DFT results

According to PET-OMat-S (machine-learned potential), Al2N4ScY (space group Pmmm) has a maximum phonon frequency at Γ (simulation cell) of 708.7 cm⁻¹.
According to LDA, a nanosheet of alpha-OSn (thickness of 2 layers) has an energy of cleavage of 0.56 J/m^2.
At the PBEsol level, C-site Si (Si_C) (4-fold site) in rhombohedral Al4C3 (doped at 1 in 12, biaxially strained by -1.5% in the (0001) plane) shows an a-axis length of 3.289 Å, a c-axis length of 25.97 Å, an average nearest-neighbor distance at the 4-coordinate dopant site of 2.208 Å and a change in average atomic volume of 3.494 %.
At the PBEsol level, a neutral vacancy on the N sublattice (V_N) in cubic CrN (supercell of 32 atoms, under chromium-rich conditions) (remark: not the ground state; doubtful: the cells may be in different spin or electronic states, so their differences needn't come from the stated change) shows a formation energy of -2.16 eV.